First-principles data

| Crystal | Space group | Case | Theory | Remark | Result | observed |
|---|---|---|---|---|---|---|
| Ce2NiRu3Si4 | P-4m2 | - | DFT (r2SCAN) | - | density 7.47 g/cm³; energy above competing phases 34 meV/atom; cohesive energy 5.90 eV/atom; states at Fermi level 0.61 per eV per atom | - |
| Cs2CaSe2 | Ibam | (010) surface | r²SCAN+rVV10 | - | surface energy 0.23 J/m2 | - |
| barium hypomanganate (Ba3Mn2O8) | R-3m | - | hybrid DFT (HSE06) | - | calculated band gap 3.51 eV | - |
| In11S16 | P-4m2 | - | r²SCAN+rVV10 | - | volume 23.6 Å³/atom | - |
| Ho3As2S | Immm | - | r²SCAN+rVV10 | - | density 8.28 g/cm³; energy above competing phases -5 meV/atom; states at Fermi level 0.23 per eV per atom | - |
| Y2IrGa3 | Cm | - | G0W0@r²SCAN | - | lifetime of electrons at 2 eV by G0W0 6.4 fs; inelastic mean free path of electrons at 2 eV by G0W0 1.8 nm; inelastic mean free path of electrons at 5 eV by G0W0 0.6 nm; lifetime of holes at 2 eV by G0W0 5.1 fs; inelastic mean free path of holes at 2 eV by G0W0 1.1 nm | - |
| ScSbSe3 | R3m | - | r²SCAN+rVV10 | without LO-TO splitting | highest zone-center phonon 273 cm-1 | - |
| TiFeCo2 | Fm-3m | - | r²SCAN, with independent particles | - | film's extinction coefficient k at 248 nm 3.03; film's refractive index n at 248 nm 1.16 | - |
| Cu2InAlSe3S | P1 | - | r²SCAN's bands fitted to HSE06's (with spin-orbit coupling) | - | band gap of the bands used, in HSE06 with spin-orbit coupling 1.56 eV | - |
| zinc titanium nitride (ZnTiN2) | Pna21 | - | r²SCANh | - | volume 11.9 Å³/atom | - |
| La2AlTe | Cmcm | - | r²SCAN+rVV10 | the magnetic order is undecided | magnetic moment 0.06 μB/atom | - |
| Gd7Ni2Te2(001) | Imm2 | - | DFT (r2SCAN) | - | surface energy 0.83 J/m2 | - |
| Tl2SnO3 | Pnma | - | AMSET (on r²SCAN's bands) | - | mobility of electrons in the photodiode 59.5 cm²/(V s); mobility of holes in the photodiode 13.2 cm²/(V s) | - |
| ZnNiSi2O6 | C2/c | - | hybrid DFT (HSE06) | - | calculated band gap 5.26 eV | - |
| Cs2P3 | Fmmm | - | HSEsol | - | formation energy -0.52 eV/atom | - |
| rhombohedral K2Sn2O3 | R-3m | - | r²SCAN+rVV10 | - | magnetic moment 0.00 μB/atom | - |
| Fe2Ni5Ga | Fmmm | - | DFT (r2SCAN) | - | volume 11.2 Å³/atom | - |
| Li2VSiO5 | P4/nmm | - | r²SCAN+U, with HSE06's ε∞ | - | highest vibration at Γ, with the longitudinal shift 1064 cm⁻¹; polar coupling factor 1/ε∞ − 1/ε0 0.229 | - |
| holmium oxysulfide (Ho2O2S) | P-3m1 | - | r²SCAN+rVV10 | - | density 8.20 g/cm³; energy above competing phases -115 meV/atom | density 8.02 g/cm³ (X-ray) |
| LiZr3In4 | P4/mmm | - | anisotropic Eliashberg theory in r²SCAN | - | superconducting temperature by anisotropic Eliashberg theory in r2SCAN, with any correction for spin-orbit coupling 0.0 K | - |
| Sr6Mg23 | Fm-3m | - | r²SCAN, Reuss's bound at 300 K | - | Reuss bulk modulus at 300 K by r2SCAN 27.8 GPa | - |
| C36 Laves phase MgNi2 | - | - | DFT (r2SCAN) | - | shear modulus 68 GPa; Young's modulus 176 GPa | - |
| aluminum orthotantalate (AlTaO4) | Pbcn | - | DFT (r2SCAN) | - | Debye mean of the sound speeds 4.83 km/s; highest sound speed in any direction 8.38 km/s; lowest sound speed in any direction 3.88 km/s; acoustic impedance of a polycrystal 58.3 MRayl; least lattice thermal conductivity at 300 K by Cahill's model 1.48 W/(m K) | - |
| MgVO3 | Cmcm | - | HSE06, on the structure from r²SCAN+U | - | electronic permittivity 2.99 | - |
| metallic rhodium (Rh) | - | - | phonons alone in r²SCAN, at 300 K | - | mean free path of electrons at 300 K in r2SCAN, with any correction for spin-orbit coupling 7.7 nm; phonon-limited resistivity at 300 K in r2SCAN, with any correction for spin-orbit coupling 4.58 μΩ cm | - |
| monoclinic hafnium molybdate | C2/c | - | r²SCANh | - | calculated band gap 4.20 eV | - |
| ScRu4Sn3 | I4/mmm | - | DFT (r2SCAN) | - | phonon-limited resistivity at 300 K along the best direction in r2SCAN 4.80 μΩ cm; ratio of the highest to the lowest resistivity by direction in r2SCAN 1.21; phonon-limited resistivity at 77 K by Ziman's formula in r2SCAN 0.70 μΩ cm; rise of the phonon-limited resistivity with temperature at 300 K in r2SCAN 0.369 % per K; Drude lifetime of the electrons at 300 K in r2SCAN 57.7 fs; plasma energy in r2SCAN 4.08 eV | - |
| Bi17W3O33 | P1 | - | r²SCAN+U | - | calculated least direct gap 1.41 eV | - |
| Mg2Pt2Ga(101) | C2/c | - | DFT (r2SCAN) | - | surface energy 1.11 J/m2 | - |
| Hf2GaC | P63/mmc | - | DFT (r2SCAN) | - | phonon-limited resistivity at 300 K along the best direction in r2SCAN 14.07 μΩ cm; ratio of the highest to the lowest resistivity by direction in r2SCAN 5.25; phonon-limited resistivity at 77 K by Ziman's formula in r2SCAN 3.36 μΩ cm; rise of the phonon-limited resistivity with temperature at 300 K in r2SCAN 0.371 % per K; Drude lifetime of the electrons at 300 K in r2SCAN 13.9 fs; plasma energy in r2SCAN 4.27 eV | - |
| LiCaPb | P-6m2 | spin-orbit: if heavy | Eliashberg theory (on r²SCAN's linear response, with PBEsol's spin-orbit correction) | - | superconducting temperature by isotropic Eliashberg theory 0.0 K; superconducting temperature by anisotropic Eliashberg theory in r2SCAN, with any correction for spin-orbit coupling 0.0 K; electron-phonon coupling λ 0.29; logarithmic mean energy of the phonons that couple in r2SCAN, with any correction for spin-orbit coupling 10.7 meV; Sommerfeld coefficient γ in r2SCAN, with any correction for spin-orbit coupling 2.79 mJ/(mol K²); product of λ and the phonons' mean square energy in r2SCAN, with any correction for spin-orbit coupling 91 meV² | - |
| Zr4Ga5 | I4/mmm | - | anisotropic Eliashberg theory in r²SCAN | - | superconducting temperature by anisotropic Eliashberg theory in r2SCAN, with any correction for spin-orbit coupling 0.7 K | - |